Simulation summary

compound	case	method	result
gaseous Sb(OMe)3	name: trimethoxoantimony	ωB97M-V//ωB97X-D3(BJ)	Sb 5p contribution to the orbital occupied by the extra electron at the optimized anion geometry 76 %; O 2p contribution to the orbital occupied by the extra electron at the optimized anion geometry 20 %; root-mean-square (RMS) radius of the orbital occupied by the extra electron in the geometry-optimized anion 1.9 angstrom
gaseous Sb(OEt)	name: ethoxoantimony	ωB97M-V//ωB97X-D3(BJ)	Sb 5p contribution to the orbital occupied by the extra electron at the optimized anion geometry 95 %; root-mean-square (RMS) radius of the orbital occupied by the extra electron in the geometry-optimized anion 2.0 angstrom
gaseous SbClBr2	name: dibromochloroantimony	ωB97M-V//ωB97X-D3(BJ)	Sb 5p contribution to the orbital occupied by the extra electron at the optimized anion geometry 74 %; Br 4p contribution to the orbital occupied by the extra electron at the optimized anion geometry 17 %; Cl 3p contribution to the orbital occupied by the extra electron at the optimized anion geometry 7 %; root-mean-square (RMS) radius of the orbital occupied by the extra electron in the geometry-optimized anion 2.0 angstrom
gaseous Sb(SiH3)3	name: tris(silyl)antimony	ωB97M-V//ωB97X-D3(BJ)	Sb 5p contribution to the orbital occupied by the extra electron at the optimized anion geometry 41 %; Si 3p contribution to the orbital occupied by the extra electron at the optimized anion geometry 34 %; Si 3s contribution to the orbital occupied by the extra electron at the optimized anion geometry 14 %; H 1s contribution to the orbital occupied by the extra electron at the optimized anion geometry 7 %; root-mean-square (RMS) radius of the orbital occupied by the extra electron in the geometry-optimized anion 2.6 angstrom
gaseous SbO(OH)	name: hydroxooxoantimony	ωB97M-V//ωB97X-D3(BJ)	Sb 5p contribution to the orbital occupied by the extra electron at the optimized anion geometry 70 %; O 2p contribution to the orbital occupied by the extra electron at the optimized anion geometry 26 %; fraction of the relaxed anion's excess-electron orbital outside the occupied free-atom shells 5 %; root-mean-square (RMS) radius of the orbital occupied by the extra electron in the geometry-optimized anion 2.0 angstrom